When Gd3BiO3 (space group C2/m, #12) is calculated with r2SCAN (remark: the magnetic order is undecided), the maximum local magnetic moment is 6.86 μB. When Co2NiCu2 (space group R-3m, #166) is calculated with r2SCAN, the maximum local magnetic moment is 1.95 μB, the magnetization is 0.00 T, the abs(P(EF)) is 0.0 % and the energy by which FM order is favored over the best competing order is -8 meV per magnetic atom. We ran r2SCAN+U+rVV10 on Pb3FeAs8O24 (space group C2/m, #12) (remark: the magnetic order is undecided) and found that its maximum local magnetic moment is 3.67 μB, its magnetization is 0.00 T and its energy by which FM order is favored over the best competing order is -0.4 meV per magnetic atom. We ran r2SCAN+U on K2CrOF5 (space group Cmcm) (remark: the magnetic order is undecided) and found that its maximum local magnetic moment is 0.90 μB, its magnetization is 0.00 T and its energy by which FM order is favored over the best competing order is 0.0 meV per magnetic atom. When Ta2VO6 (space group Pnnm, #58) is calculated with r2SCAN, the maximum local magnetic moment is 2.03 μB, the magnetization is 0.00 T and the energy by which FM order is favored over the best competing order is -35 meV per magnetic atom. When Co18In (space group R-3, #148) is calculated with r2SCAN, the maximum local magnetic moment is 1.95 μB, the magnetization is 1.76 T, the abs(P(EF)) is 57 % and the energy by which FM order is favored over the best competing order is 213 meV per magnetic atom. We ran PBE+U on Rb2Mn2O3(SeO3)2 (space group R3m) and found that its maximum local magnetic moment is 2.74 μB, its magnetization is 0.00 T and its energy by which FM order is favored over the best competing order is -27 meV per magnetic atom. When Ti2Ni3Be (space group P63/mmc, #194) is calculated with r2SCAN, the maximum local magnetic moment is 0.51 μB, the magnetization is 0.27 T, the abs(P(EF)) is 27 % and the energy by which FM order is favored over the best competing order is 18 meV per magnetic atom. We ran r2SCAN+U on MnFe2ReO6 (space group R3, #146) and found that its maximum local magnetic moment is 4.06 μB, its magnetization is 0.22 T and its energy by which FM order is favored over the best competing order is -44.7 meV per magnetic atom. We ran r2SCAN on HfTiBi (space group I4/mmm, #139) and found that its maximum local magnetic moment is 0.80 μB, its magnetization is 0.00 T, its abs(P(EF)) is 0.0 % and its energy by which FM order is favored over the best competing order is -16 meV per magnetic atom. When K4MgCr2F11 (space group Pmma, #51) is calculated with r2SCAN+U (remark: the magnetic order is undecided), the maximum local magnetic moment is 2.94 μB, the magnetization is 0.31 T and the energy by which FM order is favored over the best competing order is 0.0 meV per magnetic atom. When Fe5F12 (space group C2/m, #12) is calculated with PBE, the maximum local magnetic moment is 3.55 μB, the magnetization is 0.00 T and the energy by which FM order is favored over the best competing order is -35 meV per magnetic atom. When AgFe2OCl5 (space group Cm, #8) is calculated with r2SCAN+U+rVV10, the maximum local magnetic moment is 3.63 μB, the magnetization is 0.00 T and the energy by which FM order is favored over the best competing order is -174 meV per magnetic atom. We ran PBE on ScFe2Si2 (space group Pbcm) and found that its maximum local magnetic moment is 1.62 μB, its magnetization is 0.00 T and its energy by which FM order is favored over the best competing order is -48 meV per magnetic atom. We ran r2SCAN+rVV10 on RuIrBr6 (space group P-31m, #162) and found that its maximum local magnetic moment is 0.62 μB, its magnetization is 0.00 T and its energy by which FM order is favored over the best competing order is -49.2 meV per magnetic atom. When YTiGe (space group P4/nmm, #129) is calculated with r2SCAN+rVV10, the maximum local magnetic moment is 0.74 μB, the magnetization is 0.09 T, the abs(P(EF)) is 34 % and the energy by which FM order is favored over the best competing order is 39 meV per magnetic atom.